{"compound": "trigonal YF3 (yttrium trifluoride)", "space_group": "P-3c1, #165", "system": "In atom occupying an Y lattice site, 1 out of 6", "method": "r2SCAN", "cell length a [Å]": 6.763, "length of lattice vector c [Å]": 6.893, "average distance from the impurity site to the 9 nearest atoms [Å]": 2.316, "ΔV/V (per-atom volumes) [%]": -1.198}
{"compound": "trigonal Ta2ScK3O9", "space_group": "P-3m1, #164", "system": "neutral missing O atom (next to 2 Ta), simulation box of 30 atoms", "method": "vdW-DF", "DOS near E_F (about ±0.4 eV) [states/eV per atom]": 0.350}
{"compound": "GaAlSb2", "space_group": "Pca21", "method": "PET-OMat-S (machine-learned potential)", "incompressibility [GPa]": 45}
{"compound": "LaTi7Ni4", "space_group": "Cm", "system": "close pair", "method": "r2SCAN+SOC", "DOS near E_F (about ±0.4 eV) [states/eV per atom]": 1.160}
{"compound": "Li2S", "space_group": "Pnma", "system": "(010) surface, 9.4 Å film", "method": "HISS", "electron affinity [eV]": 1.53}
{"compound": "SrAg5", "space_group": "F-43m", "system": "Zr substituting for Sr, 1 in 4", "method": "HSE06", "DOS near E_F (about ±0.4 eV) [states/eV per atom]": 0.363}
{"compound": "pyrite-type stannic oxide", "system": "Mg atom occupying a Sn lattice site, 1 out of 16", "method": "r2SCAN+rVV10", "calculated widest DOS gap near the Fermi level E_F [eV]": 1.585, "calculated gap between the highest occupied and lowest unoccupied levels [eV]": 0.000, "measured": "SnO2 (P42/mnm): band gap 3.5 eV (n-type electrode)"}
{"compound": "orthorhombic CaBa5", "space_group": "Amm2, #38", "system": "(010) facet, 8.5 Å thick", "method": "r2SCAN+SOC", "remark": "doubtful: the cells may differ in a second way, such as a distortion that only some of them made, so their differences needn't come from the stated change", "DOS near E_F (about ±0.2 eV) [states/eV per atom]": 1.589}
{"compound": "Hf2GeAs3", "space_group": "P-4m2", "method": "PBEsol", "DOS near E_F (about ±0.4 eV) [states/eV per atom]": 0.303}
{"compound": "tetragonal Al2IrO6", "space_group": "P42/mnm, #136", "system": "neutral missing O atom (site 2 of 2), simulation box of 36 atoms", "method": "r2SCAN", "average outward displacement of the defect's nearest neighbors [Å]": 0.196, "displacement d_max of the most displaced host atom [Å]": 0.291}
{"compound": "rhombohedral Ti5C3P2", "space_group": "R-3m, #166", "system": "neutral H interstitial, simulation box of 40 atoms", "method": "LDA", "DOS near E_F (about ±0.4 eV) [states/eV per atom]": 0.396}
{"compound": "tetragonal Ba4PBiO", "space_group": "I4mm, #107", "system": "neutral missing P atom, pure-element reservoirs, 35-atom supercell", "method": "r2SCAN", "ΔE_f [eV]": 3.67}